First-principles data

Calculations on trigonal PbSi₅Ge₆ (space group P3m1) (pressurized to 1.5 GPa) with r2SCAN yield a theoretical band gap of 0.0 eV.